DFT results

hexagonal TiAuGa (P6$_{3}$/mmc) was studied in r²SCAN+rVV10, where its net spin moment equals 0.00 Bohr magnetons per atom.
Within r²SCAN+rVV10, rhombohedral CsGeBr$_{3}$ is found to have a net spin moment of 0.00 Bohr magnetons per atom.
cubic InBF$_{4}$ (F-43m) was studied in r²SCAN+rVV10, where its net spin moment equals 0.00 Bohr magnetons per atom.
tetragonal CaInSe (P4/nmm) was studied in r²SCAN+rVV10, where its net spin moment equals 0.00 Bohr magnetons per atom.
Within HSE06+D3, CdGeSb2Br4 (P3m1) is found to have a net spin moment of 0.00 Bohr magnetons per atom.
zircon (ZrSiO$_{4}$) was studied in r²SCAN, where its net spin moment equals 0.00 Bohr magnetons per atom.
MgInCl3 (Cmcm) was studied in r²SCAN+rVV10, where its net spin moment equals 0.00 Bohr magnetons per atom.
orthorhombic KTiO$_{2}$(OH) (Pmma) was studied in r²SCAN, where its net spin moment equals 0.00 Bohr magnetons per atom.
Within r²SCAN, orthorhombic SrYPt (Pnma) is found to have a net spin moment of 0.00 Bohr magnetons per atom.
Ag2PdI6 (C2/m, #12) was studied in r²SCAN+rVV10, where its net spin moment equals 0.00 Bohr magnetons per atom.
orthorhombic CsCoTi$_{2}$O$_{6}$ (Immm) was studied in r²SCAN+rVV10, where its net spin moment equals 0.00 Bohr magnetons per atom.
orthorhombic MgCuAs (Pnma) was studied in r²SCAN, where its net spin moment equals 0.00 Bohr magnetons per atom.